Li3Nb3Mo4B20 (Imm2) by r2SCAN => heat of formation -0.57 eV/atom
ZnFeO2 (Fdd2) by r2SCAN+U => site magnetic moment (max.) 3.29 μB, volume magnetization μ0M 0.00 T, energy of the lowest non-ferromagnetic order relative to the ferromagnetic state -69 meV per magnetic atom
Cu4Mn3FeIn8O20 (Pmm2, no. 25) by r2SCAN => heat of formation -1.66 eV/atom
Co4Si7 (R-3m, no. 166), (0001) slab, nonmagnetic calculation by r2SCAN => γ_surf 1.60 J/m²
SrZnO (C2/m, no. 12) by r2SCAN => heat of formation -1.95 eV/atom
Pb2F3 (Pmc21) by r2SCAN+rVV10 => heat of formation -2.31 eV/atom
Lu5Cu3O12 (I213, no. 199) by r2SCAN+U => theoretical energy gap 1.03 eV
Ba4Lu2O4(O2)3 (P-1, no. 2) by r2SCAN => calculated density 6.47 g/cm³, signed distance to the hull of all other phases (positive above) 50 meV/atom, atomisation energy per atom 5.51 eV/atom
Co2Pd3Be4 (I4/mmm, no. 139) by r2SCAN (remark: the magnetic order is undecided) => site magnetic moment (max.) 1.80 μB, volume magnetization μ0M 0.40 T, absolute spin polarisation at the Fermi level 44 %, energy of the lowest non-ferromagnetic order relative to the ferromagnetic state 0.0 meV per magnetic atom
La3MoS6 (Pmc21, no. 26) by r2SCAN+rVV10 => site magnetic moment (max.) 1.34 μB, volume magnetization μ0M 0.00 T
Mo3Al4B2 (C2, no. 5) by r2SCAN => mean atomic volume 13.5 A^3/atom
LaMn3AlN4 (I41/a, no. 88) by HSE06 => mean atomic volume 12.5 A^3/atom
Cs2EuO2 (P-1, no. 2) by r2SCAN => calculated density 4.98 g/cm³, signed distance to the hull of all other phases (positive above) 14 meV/atom, atomisation energy per atom 3.81 eV/atom, density of states at the Fermi level 0.73 per eV per atom
CoNi5Ga3GeAs2 (Pmn21, no. 31) by r2SCAN (remark: the magnetic order is undecided) => magnetic moment 0.03 Bohr magnetons per atom
ordered BiTe0.5Se2.5 (R-3m, no. 166) by r2SCAN+rVV10 => heat of formation -0.27 eV/atom
Nb5V2N8 (Cmcm, no. 63) by r2SCAN => theoretical energy gap 0.00 eV
Ag2Th2N2TeSe (P4mm) by r2SCAN => bulk modulus K 79 GPa
HgGeMoBr6 (P-1, no. 2) by r2SCAN+rVV10 => heat of formation -0.56 eV/atom
Li5Fe4Co2As6 (P4mm, no. 99) by PBEsol+DMFT at 600 K with a fixed double counting, paramagnetic => paramagnetic DMFT band gap 0.0 eV, ratio of the DMFT effective mass to the band mass 2.56, DMFT electronic specific heat coefficient per formula unit 69.6 mJ/(mol K²), largest instantaneous local magnetic moment along one axis from DMFT 2.18 μB, largest long-lived local moment along one axis in paramagnetic DMFT 1.33 μB
ThCo3 (R-3m, no. 166), (10-11) slab by r2SCAN => γ_surf 1.62 J/m²
C14 CeOs2 (P63/mmc) by r2SCAN => calculated density 15.81 g/cm³, signed distance to the hull of all other phases (positive above) -109 meV/atom, atomisation energy per atom 6.98 eV/atom, density of states at the Fermi level 1.03 per eV per atom
SrMn2Co2Al2Ge2 (I4mm, no. 107) by r2SCAN => mean atomic volume 16.1 A^3/atom
NiAl3SiN5 (P2221, no. 17) by r2SCAN => theoretical energy gap 0.48 eV
CuAu3Te4 (P-43m, no. 215) by r2SCAN+rVV10 => calculated density 8.63 g/cm³, atomisation energy per atom 3.16 eV/atom, density of states at the Fermi level 0.702 per eV per atom